{"compound": "RuRhCoAl", "space_group": "P3m1", "system": "(11-20) surface, 6.8 Å film", "method": "HSE06", "electronic DOS in a window of about ±0.2 eV centered on the Fermi energy [states/eV per atom]": 0.342, "degree of spin polarisation around E_F [%]": 5.48, "maximum spin magnetic moment on a single atom [Bohr magnetons]": 2.348}
{"compound": "FeRh2In", "space_group": "Fm-3m", "system": "(110) surface, 4.4 Å film", "method": "HSE12s", "electronic DOS in a window of about ±0.2 eV centered on the Fermi energy [states/eV per atom]": 0.314, "degree of spin polarisation around E_F [%]": -18.30, "maximum spin magnetic moment on a single atom [Bohr magnetons]": 3.854}